First-principles data

| Crystal | System | Method | Remark | Result |
|---|---|---|---|---|
| reaction of adsorbed Ti(NH3)F2 to give adsorbed Ti(NH2)(HF)F on a slab of TiN(100) terminated by N/Ti | - | rev-vdW-DF2 | this method missed its lab check; probably too high; only an estimate, as no saddle converged | barrier height from the adsorbed reactant to the transition state 2.19 eV |
| gas-phase dissociation LaEtCl2 → LaEtCl + Cl | - | CCSD(T)//ωB97X-D3(BJ) | not checked against measurements | D_0 5.32 eV |
| gaseous HfH2F2⁺ | doublet, rearranged, cation of: difluorodihydridohafnium | ωB97X-D3(BJ) | - | shortest d(Hf–H) 2.401 Å; shortest d(Hf–F) 1.844 Å |
| hydroxylated α-Al2O3(0001) surface with 15.3 bridging OH groups per nm² | surface Al atom (bonded to 6 O; 0.9 Å below the surface's top heavy atom; one of 7 alike) | r2SCAN ΔSCF on r2SCAN+rVV10 geometries | its calibration, in a metal, may not carry over | aluminum 2p3/2 ionisation energy referred to the vacuum level and calibrated against one measured line 77.47 eV |